Simulation summary

Calculations on an added O atom (bonded to 3 Ga at 1.88 to 1.89 Å; 1.1 Å into the GaN from the interface at the N face (000-1) of GaN) at an N dangling bond (backed by three Ga) with O in place of the N (charge 0; 1.1 Å into the GaN from the interface at the N face (000-1) of GaN) in a stack of SiO₂ on the polar planes of GaN with DFT-HSE06 (remark: one small model of the interface) yield a ground-state intrinsic atomic orbital charge q_IAO of O of -0.73 e.
Calculations on the reaction AlH3(N(CH3)3)* → AlH2(N(CH3)3)* + H* on Rh(111) precovered with 1.3 hfac per nm² (1.57 nm² cell, hfac: hexafluoroacetylacetonate) with harmonic transition-state theory on rev-vdW-DF2 (remark: this method missed its lab check on clean surfaces' barriers; it may split as it lands; may be too fast, as any rise to the separated fragments isn't counted) yield a decadic logarithm of the forward rate coefficient in s⁻¹ at 200 °C of 12.9, a decadic logarithm of the forward rate coefficient in s⁻¹ at 300 °C of 13.0 and a decadic logarithm of the forward rate coefficient in s⁻¹ at 400 °C of 13.0.
Calculations on W substituting for In neighboring Li substituting for Zn in monoclinic ZnGaInO₄ (P2/m) (Ga/Zn row ordering, q = +1, S = 1/2, In site (6 × O, mean distance 2.19 Å), ~C1 symmetry) with r²SCAN on HSE06 geometries (remark: sensitive to the k-mesh) yield a total spin population on the Ga atoms of 0.01 electrons, a total spin population on the In atoms of 0.04 electrons, a total spin population on the Li atoms of 0.00 electrons, a total spin population on the O atoms of 0.20 electrons, a total spin population on the W atoms of 0.74 electrons and a total spin population on the Zn atoms of 0.00 electrons.
With HSE06 on r²SCAN geometries, we obtain for an O atom (bonded to 3 Ga; 2.36 Å from the defect) at an O vacancy with two H 2.2 and 4.7 Å away (charge +2; as one H on metal and a hydroxyl; the missing O was bonded to 2 In, 1 Ga and 1 Zn; the metals nearest to the vacant site are Zn at 2.0 Å, Ga at 2.1 Å, In at 2.5 Å, In at 2.9 Å and Ga at 3.2 Å) in amorphous In-Ga-Zn-O (In:Ga:Zn = 1:2:1) (remark: such values missed their lab check; a learned potential made the glass) a ¹⁷O QCC (C_Q) of 5.71 MHz.
Calculations on an In atom (bonded to 4 O and 1 H; to 5 O without the defect; 1.93 Å from the defect) at an O vacancy holding one H (charge -1; as H on metal; the missing O was bonded to 2 In, 1 Ga and 1 Zn; nearest metals Zn at 2.0 Å, Ga at 2.1 Å, In at 2.3 Å, In at 2.5 Å and In at 3.2 Å) in amorphous In-Ga-Zn-O (In:Ga:Zn = 3:1:1) with LAK on r²SCAN geometries (remark: such values missed their lab check, which had only other elements; a learned potential made the glass; it may ionize in a larger cell; metals trap two of the electrons, and in HSE06 such forms are almost never as stable as charge +1) yield a nuclear quadrupole interaction constant C_Q(¹¹⁵In) of -214 MHz.
Calculations on an F atom (bonded to Ga of the surface) of the adsorbed product of the step WF6 → WF5* + F* on clean GaN(101̄0) surface (θ = 1.01 nm⁻²) with r²SCAN+rVV10 (remark: the product may have lower forms) yield an adsorbate–substrate bond distance d(F–Ga) of 1.76 Å and a height relative to the topmost heavy atom of the surface before adsorption of 1.7 Å.
With optB88-vdW on rev-vdW-DF2 geometries, we obtain for an ordered monolayer of the carboxylic acid C5H10O2 (R-COOH → RCOO* + ½ H2, R = butyl) on bare β-Mo₂N(001) (packing density 3.69 molecules/nm², 2 per supercell) (remark: not checked against measurements; r2SCAN+rVV10's magnetism here may be an artefact; noisy by about 0.05 eV) a bare-substrate work function of 4.15 eV.
With r²SCAN+rVV10, we obtain for the reaction NH3(g) → NH2* + H* (dissociative adsorption; NH2 goes to the In atom and H to the N atom) at two bonded surface atoms (bare In and bare N) on clean InN(11-20) (1.40 nm² cell) a ΔE_ZPE of the intrinsic activation barrier (adsorbed state → TS) of -0.16 eV, a zero-point correction to E_TS, with the separated reactants as the zero of energy of -0.04 eV, a zero-point vibrational energy (ZPVE) correction to the adsorption energy of the reactant before it reacts of 0.12 eV and a ΔZPE of reaction (separated reactants → product) of 0.05 eV.
With optB88-vdW//rev-vdW-DF2, we obtain for Al(N(CH₃)₂)2Cl → Al(N(CH₃)₂)Cl + N(CH₃)₂ (all species adsorbed, RuAl(110), Al/Ru termination) (remark: the same calculation in rev-vdW-DF2 missed its lab check) a forward barrier E_a,fwd, referenced to the adsorbed reactant of 0.66 eV and an E_TS − E(gas-phase reactant) of -2.32 eV.
With RPBE//r²SCAN+rVV10, we obtain for the removal of one surface atom as H2O(g) on SrO-terminated tetragonal SrTiO₃ (001), originally clean, after adsorbing 9.9 HBr per square nanometre (1.21 nm² slab cell) (remark: not checked against measurements; a lower structure may exist; a rebuilt layer, which a real surface needn't reach; an upper bound) a lowest removal energy found among the sites, with any ligands supplied by the surface of 0.97 eV.
Calculations on the reaction OH* → H* + O* on Al-terminated NiAl(100) with RPBE//rev-vdW-DF2 (remark: not checked against measurements) yield a ΔE_r (each adsorbed species calculated separately) of -0.39 eV.
Calculations on a C atom (bonded to 1 C at 1.51 Å and 3 Si at 1.94 to 1.98 Å; bonded to the added C; 1.1 Å into the 4H-SiC from the interface) at interstitial C (charge +1; spin moment 1 μB; 0.9 Å into the 4H-SiC from the interface) in a stack of heterostructure of SiO₂ on 4H-SiC with (11̄00) substrate orientation with DFT-HSE06 (remark: one small model of the interface; includes a wider rearrangement of the stack; atoms move off their sites) yield a ground-state intrinsic atomic orbital charge q_IAO of C of -0.73 e.
Calculations on Ir on Zr's site in monoclinic ZrO2 (P21/c) (charge -2, spin 1/2, about C1 symmetry, nucleus: Zr with 7 O at 2.06 to 2.29 Å and 1 Ir at 2.83 Å, 2.83 Å from the atom with the most spin) with r²SCAN on HSE06 geometries (remark: this charge is never the stable one) yield a net unpaired spin inside the atomic Voronoi polyhedron of -0.006 electrons.
Calculations on a Sb vacancy in GaSb (overall spin moment 1 μB when the defect charge is 0, 0 μB when it is -1) with HISS (remark: one charge is never the lowest (negative U); the same atoms are lower as another defect; one vibration describes it poorly; such values missed their lab check) yield an effective phonon frequency ħΩ for charge state 0 in the 0/-1 configuration coordinate diagram of 8 meV, a mean number of phonons emitted (Huang–Rhys factor) on relaxing in charge state -1 from the charge 0 geometry of 46 and an effective phonon frequency ħΩ for charge state -1 in the 0/-1 configuration coordinate diagram of 9 meV.
Calculations on the cleavage of the Ge-H bond of GeH₂(SiH₃)-H (a cluster model of SiGe) by F⁻ with NH₄⁺ in aqueous solution (3 extra explicit H2O, [preassociated etchant] = 1 M, direct route, no adduct) with r²SCAN-D4/SMD//B3LYP-D4 (remark: this method missed its lab check) yield a reactant-complex free energy at 25 °C, referenced to the free reactants of 33.0 kJ/mol, a Gibbs energy of activation Δ‡G from separated reactants (germanium–fluorine bond formation, germanium–hydrogen bond cleavage and hydrogen transfer, T = 25 °C) of 129.6 kJ/mol and a relative Gibbs energy of the post-reaction complex (25 °C, separated reactants as zero) of 44.0 kJ/mol.
With HSE06 ΔSCF on r²SCAN geometries, we obtain for a Zn atom (neighbours O at 1.89, 1.95, 2.03 and 2.08 Å; nearest metal Ga at 2.99 Å; 3.84 Å from the defect) at interstitial H (charge +1; as a hydroxyl; nearest metals Ga at 2.3 Å, Zn at 2.3 Å, Ga at 2.7 Å, Ga at 3.0 Å and Ga at 3.6 Å) in amorphous ternary oxide containing gallium and zinc in a mole ratio of 5 to 1 (remark: not checked against measurements; a learned potential made the glass; without the cell's charged background, about 0.2 eV higher per unit of positive charge) a Zn 2p core-level shift (CLS) from the mean Zn binding energy in the pristine film of -0.05 eV.